Calculated properties

At the DFT-r2SCAN level, a (0001)-oriented surface of Ca-Rh-Zn compound Ca₂Rh₃Zn (space group #166) shows a surface energy of 1.31 J/m².
According to DFT-r2SCAN, the (100) surface of CdAl4O7 (space group C2/c) has a surface energy of 1.35 J/m².
At the r2SCAN+rVV10 level, the (110) surface of Hf3Sn (space group Cmcm) shows a surface energy of 1.81 J/m².
At the r2SCAN+U level, a (-111)-oriented surface of Sr₁₅BeCo₈Nb₈O₄₈ (space group #1) (no spin) (remark: may be polar) shows a surface energy of 1.63 J/m².